Relaxed structures from a DFT study of Be on Al's site at the threading mixed (a+c) dislocation in AlN (P63mc)

They can include metastable forms and reference structures, such as a clean host or a free molecule. Learned potentials proposed many of the starting structures, and made any amorphous part.

The defect in the dipole's cell (Al335BeN336, charge -1), relaxed in r2SCAN:
672
Lattice="18.421 -18.8895 1.8583 18.7425 18.8895 -2.6399 0 0 9.9566" pbc="T T T"
N 22.888 11.66 -1.553
N 16.704 11.742 -1.475
Al 27.493 7.23 -1.422
N 19.826 11.699 -1.432
N 15.29 14.503 -1.371
Al 25.937 9.856 -1.277
N 18.456 14.42 -1.256
N 21.546 14.379 -1.287
Al 24.44 7.209 -1.084
Al 13.499 9.946 -1.144
Al 26.086 4.577 -1.048
Al 15.115 7.205 -0.994
Al 22.873 9.875 -1.005
Al 24.455 12.524 -1.026
N 20.381 17.099 -0.982
N 17.304 17.152 -0.975
Al 18.264 7.214 -0.883
Al 21.373 7.202 -0.911
Al 16.654 9.923 -0.942
Al 19.785 9.897 -0.895
Al 15.133 12.661 -0.938
Al 16.845 4.515 -0.792
Al 19.971 4.517 -0.765
Al 23.053 4.517 -0.839
Al 18.292 12.603 -0.801
Al 21.398 12.573 -0.829
Al 24.876 1.849 -0.66
Al 27.936 2.017 -0.738
Al 34.469 0.997 -0.649
Al 31.375 1.254 -0.622
Al 18.696 1.818 -0.571
Al 21.79 1.817 -0.593
Al 16.935 15.337 -0.613
Al 20.052 15.287 -0.585
Al 29.589 -0.543 -0.515
Al 23.606 -0.878 -0.367
Al 26.683 -0.805 -0.377
N 31.758 4.694 -0.3
Al 18.89 18.011 -0.284
Al 25.476 -3.561 -0.091
Al 9.439 0.452 -0.068
Al 33.308 3.723 -0.094
N 30.394 -4.286 -0.001
N 7.089 4.413 -0.012
Al 6.545 0.778 0.054
Al 3.483 0.869 0.058
Al 27.199 -6.236 0.204
Al 13.182 -3.681 0.235
Al 28.679 -3.415 0.16
N 28.979 4.711 0.32
N 8.834 7.097 0.312
Al 5.418 3.538 0.388
N 10.374 4.268 0.488
N 27.418 7.281 0.458
N 10.407 9.911 0.472
Al 30.358 -6.123 0.56
N 8.713 -4.665 0.627
Al 8.615 3.433 0.605
N 25.888 9.896 0.608
Al 11.767 -6.372 0.703
Be 30.441 4.24 0.707
Al 7.19 6.207 0.707
N 11.967 7.113 0.663
N 7.168 -7.273 0.784
N 26.056 4.571 0.829
N 24.411 7.218 0.803
N 13.522 9.94 0.774
N 32.66 -1.59 0.912
Al 28.999 6.44 0.865
N 15.13 7.19 0.919
N 22.846 9.893 0.887
N 24.404 12.568 0.861
Al 10.254 -9.02 0.967
Al 10.269 -3.88 0.992
N 13.684 4.409 0.971
N 18.273 7.207 1.021
N 21.368 7.201 0.985
Al 27.463 9.025 1.032
N 16.664 9.922 0.966
N 19.778 9.905 1.005
N 15.153 12.666 0.972
Al 32.214 -3.394 1.094
N 28.027 1.979 1.14
N 16.864 4.493 1.116
N 19.986 4.503 1.136
N 23.059 4.505 1.055
Al 10.363 6.124 1.051
N 18.282 12.62 1.102
N 21.367 12.599 1.068
Al 8.74 -6.415 1.196
N 5.813 -4.573 1.161
N 24.915 1.821 1.239
Al 11.939 8.972 1.206
N 29.62 -0.866 1.272
N 34.514 1.025 1.251
N 31.457 1.286 1.273
N 12.507 1.61 1.336
N 15.617 1.761 1.322
N 18.718 1.798 1.332
N 21.814 1.798 1.308
Al 25.983 6.353 1.302
N 20.007 15.32 1.316
N 16.901 15.356 1.293
Al 27.651 3.775 1.353
Al 13.559 6.258 1.425
Al 24.405 8.99 1.367
Al 13.515 11.784 1.367
N 7.79 -1.968 1.497
N 20.537 -0.91 1.543
N 23.623 -0.902 1.531
N 26.699 -0.845 1.52
Al 12.167 3.439 1.549
Al 22.934 6.304 1.544
Al 15.077 9.022 1.465
Al 22.903 11.656 1.536
N 4.718 -1.834 1.6
N 11.325 -1.327 1.637
N 14.361 -0.994 1.64
N 17.45 -0.919 1.577
Al 34.253 -0.803 1.596
Al 24.642 3.63 1.646
Al 16.72 6.314 1.602
Al 19.846 6.31 1.637
Al 18.221 9.013 1.583
Al 21.331 8.99 1.552
Al 16.687 11.727 1.594
Al 19.822 11.689 1.647
N 18.847 18.052 1.615
N 22.309 -14.389 1.711
N 19.18 -14.34 1.722
Al 7.374 -3.749 1.723
N 22.353 -3.619 1.748
Al 15.331 3.582 1.724
Al 15.249 14.457 1.685
N 19.251 -3.616 1.764
N 25.487 -3.597 1.819
Al 31.27 -0.53 1.771
N 9.414 0.484 1.795
Al 18.464 3.612 1.782
Al 21.568 3.608 1.758
N 33.378 3.764 1.761
Al 18.429 14.395 1.817
Al 21.53 14.359 1.795
Al 18.823 -17.975 1.938
N 16.095 -14.276 1.875
N 20.92 -11.688 1.874
N 24.073 -11.739 1.937
N 22.546 -9.021 1.943
N 20.941 -6.318 1.885
N 24.067 -6.322 1.931
N 16.181 -3.633 1.869
N 6.555 0.818 1.944
Al 23.414 0.919 1.947
Al 26.566 1.002 1.88
N 17.817 -11.649 1.966
N 19.424 -8.994 1.961
N 17.844 -6.309 1.965
Al 4.38 -3.643 1.974
Al 14.136 0.835 2.016
N 3.507 0.897 1.956
Al 17.212 0.897 1.999
Al 20.306 0.905 1.984
Al 29.797 1.919 1.998
Al 33.042 1.97 2.011
N 16.336 -8.98 2.125
N 25.691 -9.034 2.069
N 27.212 -6.282 2.114
N 13.157 -3.754 2.102
N 28.663 -3.546 2.069
Al 17.269 17.12 2.097
Al 20.35 17.073 2.093
Al 20.709 -15.296 2.208
N 14.746 -11.603 2.225
N 14.781 -6.336 2.183
Al 19.032 -1.803 2.218
Al 22.122 -1.798 2.196
Al 25.223 -1.757 2.207
Al 28.321 -1.678 2.224
Al 11.174 0.523 2.182
Al 17.619 -15.255 2.283
Al 15.958 -1.823 2.289
Al 9.489 -1.494 2.336
Al 6.336 -1.019 2.277
Al 3.23 -0.924 2.329
N 5.444 3.573 2.295
N 30.361 3.733 2.28
Al 19.355 -12.584 2.446
Al 22.463 -12.618 2.426
N 13.264 -8.959 2.437
Al 20.825 -4.506 2.388
Al 23.947 -4.494 2.416
Al 12.906 -1.965 2.398
Al 20.977 -9.904 2.515
Al 19.406 -7.201 2.529
Al 22.509 -7.211 2.505
N 30.407 -6.15 2.48
Al 17.748 -4.507 2.459
N 8.628 3.435 2.494
Al 16.288 -12.543 2.624
N 11.707 -11.559 2.642
Al 17.891 -9.884 2.614
Al 24.101 -9.932 2.565
Al 25.647 -7.202 2.617
N 11.714 -6.333 2.582
Al 27.111 -4.438 2.577
N 7.22 6.225 2.617
Al 16.344 -7.205 2.691
Al 14.724 -4.548 2.655
Al 8.188 1.592 2.651
Al 5.103 1.742 2.654
Al 2.018 1.802 2.652
Al 31.918 4.57 2.689
N 28.954 6.387 2.748
Al 27.245 -9.947 2.762
N 10.197 -8.977 2.848
N 10.143 -3.653 2.763
Al 14.829 -9.858 2.867
Al 28.8 -7.122 2.876
N 27.419 8.995 2.916
Al 13.26 -12.479 3.004
Al 13.296 -7.201 3.004
N 32.16 -3.443 2.973
N 10.418 6.124 2.974
N 8.683 -6.352 3.075
Al 11.704 -4.546 3.099
Al 30.406 -4.3 3.063
Al 7.092 4.375 3.05
N 11.973 8.959 3.123
N 27.528 3.681 3.231
N 25.93 6.32 3.19
Al 11.782 -9.835 3.253
N 13.587 6.242 3.336
N 24.368 8.973 3.256
N 13.543 11.787 3.285
Al 10.259 -7.237 3.444
N 12.147 3.449 3.441
Al 29.09 4.637 3.396
N 22.892 6.282 3.439
Al 8.805 7.089 3.373
N 15.095 9.018 3.376
N 21.312 8.984 3.449
N 22.887 11.661 3.426
N 34.217 -0.765 3.491
N 24.566 3.594 3.538
N 16.715 6.299 3.508
N 19.82 6.293 3.538
N 18.22 9.011 3.487
Al 10.38 9.914 3.533
N 16.704 11.741 3.503
N 19.825 11.7 3.547
N 7.276 -3.66 3.59
N 31.282 -0.539 3.649
N 15.308 3.561 3.631
Al 10.424 4.299 3.574
Al 27.486 7.246 3.561
N 15.295 14.501 3.603
Al 8.83 -4.618 3.745
N 18.428 3.587 3.686
N 21.515 3.578 3.658
Al 11.95 7.127 3.723
Al 25.934 9.862 3.703
N 18.456 14.422 3.723
N 21.546 14.38 3.691
N 18.852 -17.947 3.839
N 23.35 0.88 3.849
N 26.466 0.957 3.785
N 29.612 1.427 3.824
Al 13.499 9.945 3.835
Al 7.212 -7.249 3.883
N 4.315 -3.597 3.867
N 14.108 0.8 3.912
N 17.174 0.864 3.899
N 20.257 0.872 3.885
N 33.036 2.04 3.896
Al 26.085 4.583 3.933
Al 24.437 7.212 3.894
Al 32.622 -1.662 3.969
Al 13.662 4.453 4.032
Al 15.115 7.204 3.984
Al 16.654 9.922 4.037
Al 22.872 9.876 3.974
Al 24.454 12.526 3.953
Al 15.135 12.659 4.041
N 20.378 17.1 3.996
N 17.295 17.155 4.002
N 20.737 -15.268 4.111
N 18.989 -1.836 4.118
N 22.079 -1.832 4.098
N 25.177 -1.799 4.109
N 28.264 -1.68 4.112
N 11.156 0.555 4.058
Al 23.052 4.519 4.139
Al 18.264 7.214 4.096
Al 21.372 7.202 4.067
Al 19.785 9.897 4.084
Al 21.398 12.574 4.15
N 17.655 -15.225 4.178
N 15.915 -1.862 4.185
N 9.43 -1.383 4.239
N 6.279 -0.964 4.18
N 3.178 -0.878 4.23
Al 27.918 2.049 4.213
Al 16.845 4.514 4.186
Al 19.971 4.517 4.213
Al 18.292 12.604 4.178
N 19.362 -12.56 4.343
N 22.479 -12.594 4.329
Al 5.824 -4.593 4.258
N 20.794 -4.528 4.288
N 23.928 -4.518 4.324
N 12.885 -2.02 4.278
Al 34.49 0.98 4.329
Al 31.453 1.207 4.342
Al 24.879 1.849 4.307
N 20.975 -9.894 4.415
N 19.382 -7.208 4.426
N 22.501 -7.218 4.41
N 17.705 -4.534 4.353
Al 29.576 -0.455 4.448
Al 12.508 1.676 4.406
Al 15.601 1.792 4.396
Al 18.697 1.817 4.407
Al 21.792 1.817 4.383
Al 16.938 15.337 4.367
Al 20.053 15.287 4.394
N 16.286 -12.516 4.511
N 17.874 -9.873 4.507
N 24.113 -9.926 4.473
N 25.658 -7.211 4.531
N 14.662 -4.583 4.539
N 27.111 -4.452 4.491
N 8.139 1.654 4.542
Al 17.363 -17.039 4.561
N 16.302 -7.216 4.581
Al 7.736 -2.04 4.596
Al 20.52 -0.891 4.621
Al 23.606 -0.878 4.61
Al 26.674 -0.795 4.598
N 1.979 1.845 4.552
N 5.064 1.789 4.554
N 31.823 4.646 4.579
N 27.273 -9.958 4.679
Al 4.685 -1.866 4.678
Al 11.294 -1.21 4.732
Al 14.347 -0.952 4.716
Al 17.435 -0.895 4.654
Al 18.888 18.013 4.695
Al 19.227 -14.374 4.802
Al 22.333 -14.417 4.784
N 14.794 -9.865 4.755
N 28.83 -7.141 4.796
Al 19.241 -3.598 4.842
Al 22.337 -3.599 4.822
Al 33.379 3.7 4.842
N 13.23 -12.505 4.884
N 13.24 -7.229 4.889
Al 25.466 -3.559 4.891
Al 9.44 0.452 4.91
Al 16.19 -14.318 4.959
Al 17.854 -11.664 5.049
Al 20.936 -11.7 4.951
Al 24.069 -11.748 5.006
Al 19.436 -8.992 5.041
Al 22.542 -9.016 5.017
Al 17.85 -6.298 5.048
Al 20.936 -6.305 4.963
Al 24.053 -6.303 5.003
N 11.62 -4.627 4.968
N 30.385 -4.298 4.959
Al 16.181 -3.608 4.954
Al 6.545 0.778 5.032
Al 3.485 0.869 5.036
N 7.091 4.414 4.967
N 11.738 -9.864 5.134
Al 25.674 -9.026 5.138
Al 28.657 -3.459 5.098
Al 16.363 -8.984 5.214
Al 27.192 -6.242 5.187
Al 13.182 -3.681 5.214
Al 14.802 -11.644 5.319
N 10.202 -7.269 5.324
Al 14.802 -6.32 5.278
N 28.975 4.653 5.26
N 8.835 7.099 5.291
Al 5.421 3.538 5.367
N 27.438 7.259 5.439
Al 13.309 -8.982 5.533
Al 30.356 -6.123 5.536
N 10.375 4.269 5.466
N 10.408 9.916 5.45
N 8.713 -4.662 5.606
Al 8.616 3.434 5.583
Al 30.528 3.845 5.648
N 11.967 7.114 5.641
N 25.895 9.887 5.587
Al 11.784 -11.617 5.745
Al 11.767 -6.37 5.682
Al 7.192 6.208 5.685
N 7.166 -7.268 5.764
N 26.071 4.56 5.816
Al 29.017 6.396 5.845
N 24.417 7.214 5.781
N 13.522 9.943 5.752
N 24.407 12.564 5.84
Al 10.253 -9.015 5.946
N 32.639 -1.597 5.879
N 13.684 4.41 5.95
N 15.13 7.191 5.897
N 16.665 9.923 5.944
N 22.849 9.891 5.866
Al 10.269 -3.876 5.973
N 23.058 4.507 6.032
Al 10.363 6.125 6.03
N 18.274 7.207 5.999
N 21.37 7.201 5.963
Al 27.471 9.01 6.01
N 19.779 9.905 5.983
N 21.368 12.599 6.046
N 15.155 12.669 5.95
N 5.812 -4.571 6.139
Al 32.226 -3.411 6.075
N 27.958 1.961 6.093
N 16.864 4.493 6.094
N 19.986 4.504 6.114
N 18.282 12.621 6.08
Al 8.739 -6.412 6.175
N 34.497 1.036 6.235
N 31.455 1.356 6.215
N 24.892 1.823 6.209
Al 11.939 8.975 6.185
N 29.555 -0.516 6.318
N 12.507 1.61 6.314
N 15.616 1.761 6.3
N 18.715 1.798 6.31
N 21.808 1.799 6.285
Al 25.988 6.346 6.282
Al 24.409 8.986 6.345
Al 13.516 11.788 6.345
N 20.008 15.321 6.295
N 16.903 15.36 6.273
Al 27.65 3.75 6.381
Al 13.559 6.258 6.404
Al 15.077 9.024 6.443
N 17.326 -16.995 6.46
N 7.79 -1.966 6.476
N 20.536 -0.91 6.522
N 23.618 -0.9 6.509
N 26.67 -0.826 6.486
Al 12.167 3.439 6.527
Al 22.936 6.304 6.523
Al 21.332 8.99 6.531
Al 22.905 11.655 6.514
N 4.716 -1.833 6.579
N 11.324 -1.329 6.615
N 14.36 -0.995 6.619
N 17.449 -0.92 6.555
Al 34.25 -0.798 6.578
Al 24.635 3.63 6.622
Al 16.72 6.314 6.581
Al 19.846 6.31 6.616
Al 18.222 9.013 6.562
Al 16.688 11.728 6.573
Al 19.822 11.689 6.625
N 18.85 18.054 6.593
N 22.314 -14.388 6.689
N 19.193 -14.34 6.699
Al 7.374 -3.747 6.702
N 19.251 -3.616 6.742
N 22.354 -3.619 6.727
Al 31.314 -0.521 6.735
Al 15.331 3.582 6.703
Al 21.566 3.609 6.737
N 33.348 3.791 6.72
Al 15.252 14.46 6.67
N 16.135 -14.274 6.846
N 16.18 -3.634 6.848
N 25.489 -3.588 6.799
N 9.414 0.484 6.773
Al 18.464 3.612 6.76
Al 18.429 14.396 6.796
Al 21.531 14.358 6.774
Al 18.83 -17.979 6.915
N 20.924 -11.687 6.852
N 24.075 -11.736 6.916
N 17.823 -11.648 6.942
N 19.425 -8.993 6.939
N 22.547 -9.019 6.922
N 17.843 -6.311 6.943
N 20.942 -6.318 6.864
N 24.07 -6.319 6.909
N 6.554 0.819 6.922
N 3.504 0.898 6.935
Al 23.4 0.919 6.927
Al 26.507 1.006 6.872
Al 29.61 1.405 6.911
N 25.695 -9.026 7.049
Al 4.38 -3.642 6.953
N 28.682 -3.475 6.991
Al 14.135 0.834 6.995
Al 17.211 0.897 6.977
Al 20.302 0.905 6.962
Al 33.027 2.004 7.015
N 16.335 -8.984 7.104
N 27.222 -6.257 7.096
N 13.156 -3.757 7.081
Al 17.274 17.126 7.079
Al 20.351 17.075 7.072
Al 20.717 -15.296 7.188
N 14.751 -11.62 7.206
N 14.78 -6.34 7.162
Al 19.031 -1.803 7.197
Al 22.119 -1.799 7.176
Al 25.215 -1.755 7.192
Al 28.3 -1.617 7.162
Al 11.174 0.523 7.16
Al 17.642 -15.26 7.264
Al 15.957 -1.824 7.267
Al 9.487 -1.489 7.314
Al 6.335 -1.017 7.255
Al 3.228 -0.923 7.308
N 5.443 3.574 7.274
Al 19.361 -12.583 7.424
Al 22.466 -12.617 7.405
N 13.265 -8.97 7.416
Al 17.747 -4.508 7.437
Al 20.826 -4.506 7.366
Al 23.951 -4.492 7.396
Al 12.905 -1.967 7.377
N 30.384 3.672 7.415
Al 20.979 -9.903 7.493
Al 24.104 -9.928 7.543
Al 19.407 -7.201 7.507
Al 22.512 -7.209 7.484
N 30.407 -6.135 7.46
N 8.627 3.436 7.473
Al 16.302 -12.545 7.604
N 11.722 -11.594 7.623
Al 17.893 -9.884 7.593
Al 25.654 -7.19 7.595
N 11.716 -6.338 7.561
Al 14.723 -4.551 7.633
Al 27.138 -4.398 7.552
Al 8.187 1.592 7.629
Al 5.102 1.743 7.633
Al 2.016 1.802 7.632
N 7.22 6.225 7.595
Al 27.247 -9.944 7.741
Al 16.344 -7.208 7.669
N 10.144 -3.658 7.744
N 28.958 6.349 7.723
Al 14.83 -9.868 7.845
N 10.204 -8.99 7.825
Al 31.904 4.591 7.783
Al 28.802 -7.115 7.856
N 32.166 -3.443 7.949
N 27.424 8.984 7.893
Al 13.275 -12.519 7.976
Al 13.296 -7.209 7.983
Al 7.092 4.375 8.029
N 10.418 6.124 7.952
N 8.686 -6.358 8.054
Al 11.705 -4.552 8.078
Al 30.425 -4.29 8.059
N 11.973 8.959 8.102
Al 11.787 -9.858 8.229
N 27.541 3.662 8.247
N 25.931 6.313 8.166
N 24.37 8.97 8.234
N 13.587 6.242 8.314
N 13.544 11.788 8.262
Al 10.262 -7.247 8.422
N 12.147 3.449 8.419
Al 29.123 4.6 8.448
N 22.893 6.281 8.418
Al 8.805 7.089 8.351
N 15.095 9.018 8.354
N 21.313 8.984 8.427
N 34.228 -0.754 8.468
N 24.564 3.59 8.513
N 16.715 6.299 8.486
N 19.82 6.293 8.516
N 18.22 9.011 8.465
Al 10.381 9.915 8.512
N 7.278 -3.663 8.568
N 31.309 -0.527 8.593
N 15.308 3.561 8.609
N 21.515 3.578 8.636
Al 10.424 4.299 8.553
Al 8.831 -4.624 8.722
N 18.428 3.587 8.665
Al 11.95 7.127 8.701
N 18.847 -17.945 8.817
N 4.316 -3.598 8.845
N 23.347 0.881 8.83
N 26.453 0.955 8.78
N 29.543 1.289 8.783
Al 7.216 -7.255 8.86
N 14.108 0.8 8.891
N 17.174 0.864 8.877
N 20.256 0.872 8.864
N 32.999 2.063 8.897
N 28.23 -1.697 9.03
Al 32.638 -1.636 8.971
N 11.156 0.555 9.036
Al 13.662 4.453 9.01
N 20.733 -15.267 9.091
N 18.989 -1.836 9.096
N 22.078 -1.832 9.077
N 25.173 -1.799 9.093
N 17.645 -15.223 9.16
Al 5.825 -4.595 9.236
N 15.915 -1.862 9.164
N 9.43 -1.383 9.217
N 6.28 -0.964 9.158
N 3.179 -0.878 9.208
N 19.362 -12.56 9.321
N 22.478 -12.594 9.308
N 17.706 -4.534 9.332
N 20.796 -4.528 9.267
N 23.933 -4.518 9.303
N 12.886 -2.02 9.256
N 20.975 -9.894 9.394
N 19.383 -7.208 9.404
N 22.503 -7.217 9.388
Al 12.508 1.676 9.384
Al 15.601 1.792 9.374
Al 17.356 -17.038 9.543
N 16.288 -12.515 9.491
N 17.874 -9.873 9.486
N 24.114 -9.924 9.451
N 25.662 -7.206 9.508
N 14.662 -4.584 9.518
N 27.137 -4.438 9.47
N 8.138 1.654 9.521
N 1.975 1.845 9.531
N 5.063 1.789 9.532
N 16.303 -7.217 9.559
Al 7.737 -2.042 9.574
Al 17.435 -0.895 9.632
Al 20.52 -0.891 9.599
N 27.274 -9.957 9.657
N 14.794 -9.865 9.731
Al 4.686 -1.866 9.656
Al 11.294 -1.21 9.711
Al 14.347 -0.952 9.695
Al 19.221 -14.373 9.782
Al 22.33 -14.417 9.763
N 28.834 -7.14 9.774
Al 19.241 -3.598 9.82
Al 22.34 -3.599 9.8
Al 16.171 -14.315 9.942
N 13.232 -12.516 9.86
Al 20.936 -11.7 9.929
N 13.24 -7.232 9.867
Al 20.937 -6.305 9.941
N 11.622 -4.629 9.947
Al 16.181 -3.608 9.932
Al 17.854 -11.664 10.03
Al 24.069 -11.748 9.984
Al 19.436 -8.992 10.02
Al 22.542 -9.016 9.995
Al 17.85 -6.298 10.026
Al 24.055 -6.303 9.982
N 11.738 -9.873 10.109
Al 25.676 -9.024 10.114
Al 16.362 -8.984 10.192
Al 14.8 -11.641 10.295
N 10.204 -7.274 10.301
Al 14.801 -6.321 10.255
Al 13.307 -8.986 10.51
Al 11.776 -11.627 10.721
N 17.315 -16.992 11.438
